Simulation summary

Crystal	Space group	Case	Functional	Remark	Result
GaAs	F-43m	Be interstitial at the Ga-core 30° Shockley partial dislocation, Burgers vector 1/6⟨112⟩, line along ⟨110⟩, glide plane (111), core structure: glide set, with its core atoms paired along the line, one defect per 16.0 Å of line	DFT-r2SCAN	this method missed its lab check in Si; the core shifts or is rebuilt, so it depends on the defects' spacing; includes the potential of a charged line, which depends on the cell	defect–dislocation binding energy for q = +2, positive for attraction 1.41 eV
Si	Fd-3m	vacancy-type Frank partial with interstitial Cu at its core,, Burgers vector 1/3⟨111⟩, line along ⟨110⟩, fault plane (111), core structure: 5/7 ring, with every atom fourfold, one defect per 15.4 Å of line	dielectric-dependent r2SCAN hybrid on r2SCAN geometries	the same calculation in r2SCAN missed its lab check	defect–dislocation binding energy for q = +1, positive for attraction 0.49 eV
SiC	F-43m	magnesium replacing silicon at the carbon core of the Lomer edge dislocation, Burgers vector 1/2⟨110⟩, line along ⟨110⟩, glide plane (001), core structure: 5/7 ring, one defect per 12.3 Å of line	DFT-r2SCAN	this method missed its lab check in Si; the crystal between the cell's cores is strongly sheared	dislocation binding energy for a Fermi level 0.34 eV above the valence band maximum, positive if attractive 2.26 eV; dislocation binding energy for a Fermi level 1.66 eV above the valence band maximum, positive if attractive 2.58 eV